Calculated properties

r²SCAN predicts that InAs (F-43m) with Be on 1.56% of the In sites (2.8×10²⁰ cm⁻³) (periodic array of neutral dopants, at the undoped r2SCAN+rVV10 lattice, no spin-orbit coupling) (remark: the same calculation in HSE06 missed its lab check) has a band-filling shift of the absorption edge for as many holes in the rigid bands of the dopant-free host of 0.247 eV, a m_opt (pristine host, rigid-band model, equal hole density) of 0.468 m0 and an unscreened ħω_p (undoped host, rigid bands, same hole concentration) of 0.904 eV.

r²SCAN+rVV10 gives a neutral Y atom on Ga's site in clean (10-10) surface of GaN (A = 1.32 nm² per surface cell) a Bader charge of the Y atom (in the top atomic layer) of 2.01 e, a Bader charge of the Y atom (in the second atomic layer) of 1.99 e, a Bader charge of the Y atom (in the third atomic layer) of 2.00 e, a Bader charge of the Y atom (in the fourth atomic layer) of 2.00 e and a Bader charge of the Y atom (in the sixth atomic layer) of 1.99 e.

TASK predicts that an O vacancy near the interface of amorphous Al2O3 on amorphous InGaZn4O7 (5.1 Å into the amorphous Al2O3 from interface 2, at a site bonded to 3 Al) (remark: one site in one model; a lower structure may be missing; the same calculation in HSE06 missed its lab check) has an effective electron correlation energy, U_eff, of the defect in charge state +1 of -0.93 eV.

scalar-relativistic MP2 predicts that the isolated neutral Hg–Pb diatomic system (lowest-energy state found, with respect to the isolated atoms) (remark: not checked against measurements) has an interaction energy ΔE_int at 0.9 Å of 660.2 eV, an interaction energy ΔE_int at 1 Å of 417.4 eV and an interaction energy ΔE_int at 1.1 Å of 269.6 eV.

rev-vdW-DF2//r²SCAN+rVV10 gives the ligand transfer F* + TiCl4 → Cl* + TiFCl3, which hands Cl to a top Al atom (originally bonded to 2 O and 2 F) on fluorinated alpha-Al2O3(0001), 10.2 F/nm² (surface area of 1.37 nm² per cell) (remark: not checked against measurements; the starting site has a lower form) a pre-reaction adsorption energy, negative for a bound state of -0.63 eV, a reaction energy from the separated reactants to the separated products of 0.00 eV, an energy change from the separated reactants to the products as adsorbed, desorption not included of -0.70 eV and a desorption energy of the gaseous reaction product of 0.70 eV.

HISS gives oxygen vacancy in 1:3:2 amorphous In-Ga-Zn oxide (In:Ga:Zn cation ratio) (averaged across samples, EF at the CBM, relative to half the O2 energy) (remark: a learned potential made the glass; not checked against measurements) a site-minimum formation energy, charge +2 of 3.70 eV and a site-minimum formation energy, charge 0 of 2.98 eV.

LC-ωPBE-D3(BJ)/SMD//B3LYP-D4 gives the aqueous cleavage of the As-O bond of As(OH)2-OAs(OH)2 (a cluster model of the native oxide of a III-V compound of As) by OH⁻ (with 3 extra explicit water molecules and 1 M etchant, via an associative route) (remark: this method missed its lab check) a ΔG(separated reactants → reactant complex) at 25 °C of -7.6 kJ mol⁻¹, a ΔG‡(TS1) vs. separated reactants (As–O formation, 25 °C) of 43.3 kJ mol⁻¹, a free energy of the adduct intermediate relative to the isolated reactants at 25 °C of 38.8 kJ mol⁻¹, a Gibbs free energy of TS2 (As–O bond cleavage) relative to the separated reactants at 25 °C of 50.9 kJ mol⁻¹ and a Gibbs energy ΔG of the post-reactive complex relative to the reactants at infinite separation (25 °C) of -8.7 kJ mol⁻¹.

HSE06-D3(BJ)//r²SCAN+rVV10 with a CCSD(T) cluster correction gives the etch step (*O)2SiF2 + H(g) → (*O)SiHF2 + *O• (H• breaking the Si-O back bond, from the Si side; once the site has reacted with 1 HF) on α-cristobalite SiO2(101) with 4.9 F per nm² (1.63 nm² cell) (remark: not checked against measurements; other bonds change too) a reaction energy relative to the separated reactants of 1.96 eV.

r²SCAN with HSE06 band edges gives interstitial Pd in anatase TiO2 (I41/amd) (remark: a further charge may be stable; a lower state may be missing) an upper limit of the stable charge-state range of 4 e and a q_min (lowest stable charge state) of 0.00 e.

r²SCAN on r²SCAN+rVV10 geometries gives a substrate-free ZrO2 film with a thickness of 6 cation layers, cut parallel to the (001) plane of the polar Pca21 crystal (c is the polar axis, NH on O sites at 1 per 27 Å² on each surface, faces assigned from the as-cleaved polarization) (remark: not checked against measurements; the film left that phase as it relaxed, and what it became depends on the search; sensitive to the arrangement of H) a difference in vacuum energy level, positively poled face minus negatively poled face of 0.00 eV.

PBEsol predicts that the polar Pca2₁ phase of Hf0.5Zr0.5O2 with 6.25 cat.% Si (epitaxially strained to the (111) plane of the polar phase at -1% biaxial strain, in its own lowest-energy orientation, single Hf15Zr15Si2O64 SQS) (remark: not checked against measurements) has a film energy relative to the polar orthorhombic phase (Pca2_1) film of 0.0 meV per formula unit.

HSE06 gives Cr at the Si position (CrSi) in beta-trisilicon tetranitride (total magnetization (μB): 2 for q = 0, 3 for q = -1) (remark: from an extrapolated curve; such barriers missed their lab check, and real ones can be far lower) an electron capture barrier Eb (classical, CCD, initial charge state q = 0) of 1.68 eV and a classical barrier for hole capture at charge state -1 (configuration-coordinate diagram) of 0.89 eV.

r²SCAN ΔSCF on r²SCAN+rVV10 geometries gives an N atom (bonded to 2 C and Zr, and to Ga of the surface; N-C 1.47 to 1.48 Å, N-Zr 2.26 Å, N-surface Ga 2.07 Å) of intact adsorbed ZrCp(NMe2)3 on amorphous InGaZnO4 with 6.9 OH per nm² (coverage 0.86 per nm²) (remark: its lab check passed, but had no case like this; one small patch, and a learned potential made the glass; the surface is metastable, as it has a lower form; at best metastable, as a reacted form is lower) a binding energy Eb of the nitrogen 1s level with respect to the vacuum level of the surface without adsorbates (calibrated to one measured line) of 403.79 eV.

rev-vdW-DF2 predicts that SiH4/Ti5Si3(0001) with mixed Si/Ti termination (remark: the program warned about an electronic state) has a d_min(Si–Ti), adsorbate Si to surface Ti of 2.59 angstrom, a d_min(H–Ti), adsorbate H to surface Ti of 1.86 angstrom and a max. Si-H bond length (adsorbate) of 1.65 angstrom.

LDA predicts that Lu- and Ta-codoped o-Hf0.5Zr0.5O2 (Pca2₁), Lu at 6.25% and Ta at 6.25% of the cation sublattice (stress-free, one Hf14Zr14Lu2Ta2O64 SQS, most favourable unconstrained ferroelectric reversal path identified in a cell of 32 f.u.) (remark: not checked against measurements; its saddle is one of uniform reversal) has a barrier height for polarization switching of 49.0 meV per formula unit.

r²SCAN+rVV10//rev-vdW-DF2 predicts that the reaction CH* + O* → OH* + C* on Ir(211) (remark: the same calculation in rev-vdW-DF2 missed its lab check) has an energy barrier measured from the isolated adsorbed reactants of 1.31 eV.

LAK on r²SCAN geometries gives an O atom (bonded to 2 Ga and 1 Zn at 1.82 to 2.02 Å) in a-InGaZnO (In:Ga:Zn = 2:1:3) (sample 1, generated by quenching, no defect introduced) (remark: such values missed their lab check; a learned potential made the glass) a ¹⁷O quadrupole coupling constant (C_Q) of 4.51 MHz.

r²SCAN+rVV10 predicts that a short-circuited HfN(111)/Al0.67Sc0.33N(0001)/HfN(111) capacitor with a wurtzite film and Hf-terminated electrodes (ferroelectric: 8 cation layers, single domain, ordering: zigzag minority-cation chains, electrodes: rock-salt HfN strained to the ferroelectric, interfaces: abrupt) (remark: not checked against measurements; a band edge is near the Fermi level in r2SCAN+rVV10, so carriers may spill into the film) has an out-of-plane electric field E_film (negative if opposed to the polarization P) of -2.7 MV/cm.

r²SCAN+rVV10 predicts that NF3 adsorbed on hydroxylated monoclinic HfO2(-111), with 2.3 terminal OH, 2.3 bridging OH and 2.3 H2O per nm² (coverage 0.76 per nm², intact) (remark: not checked against measurements; at best metastable, as a reacted form is lower in r2SCAN+rVV10) has an energy of adsorption, negative when adsorption is favorable of -0.48 eV.

r²SCAN + Boltzmann transport with a constant mean free path predicts that La3Al11 (Immm) (structure optimized with r2SCAN, axes chosen so that c > b > a) (remark: not checked against measurements) has a three-axis average of the transverse orbital MR at a field-mean free path product of 100 T nm of 6.7 %, a three-axis average of the transverse orbital MR at a field-mean free path product of 1000 T nm of 110 %, a longitudinal orbital magnetoresistance Δρ/ρ at Bℓ = 100 T nm, averaged over three axes of 3.7 % and a longitudinal orbital magnetoresistance Δρ/ρ at Bℓ = 1000 T nm, averaged over three axes of 39 %.

ωB97M-V//ωB97X-D3(BJ) gives gaseous TaF5(PH3) (name: pentafluoro(phosphine)tantalum) a Ta 5d weight in the excess-electron MO of the relaxed anion of 61 %, a F 2p weight in the excess-electron MO of the relaxed anion of 17 %, a H 1s weight in the excess-electron MO of the relaxed anion of 8 %, a share of the attached electron's orbital in the relaxed anion not accounted for by the isolated atoms' occupied shells of 10 % and an RMS radius of the excess-electron orbital in the relaxed anion of 1.7 angstrom.

r²SCAN-D4//ωB97X-D3(BJ) gives the gas-phase reaction HN(CH3)2 + cyclo[CH2SiH2CH2SiH2] → CH3N(CH3)SiH2CH2SiH2CH3 (second reactant: a molecular model of a carbosilane ring of two Si; surface modeled: a low-k organosilicate) (remark: not checked against measurements) an enthalpy of activation at 298 K (singlet pathway, from separated reactants) of 90.8 kJ mol⁻¹.

r²SCAN predicts that an O atom (bonded to 3 In; 2.66 Å from the defect) at interstitial H (charge +1; as a hydroxyl; nearest metals Zn at 2.6 Å, In at 2.7 Å, Zn at 2.8 Å, In at 2.9 Å and In at 3.2 Å) in non-crystalline In-Zn oxide of metal composition In:Zn = 5:1 (remark: such values missed their lab check; a learned potential made the glass) has a ¹⁷O quadrupole coupling constant (C_Q) of 3.40 MHz and a quadrupole asymmetry parameter η of 0.22.

ωB97M-V//ωB97X-D3(BJ) gives gaseous SiCl3(OPh) (name: trichloro(phenoxy)silane) a Cl 3p weight in the excess-electron MO of the relaxed anion of 38 %, a Si 3s weight in the excess-electron MO of the relaxed anion of 29 %, a Si 3p weight in the excess-electron MO of the relaxed anion of 24 %, a share of the attached electron's orbital in the relaxed anion not accounted for by the isolated atoms' occupied shells of 4 % and an RMS radius of the excess-electron orbital in the relaxed anion of 2.1 angstrom.